Simulation summary

According to r²SCAN+D3(BJ), C16H2Br2F10N4 [P-1] (at 6 GPa) has a harmonic mean of the directional hole effective masses of 2.788 m₀.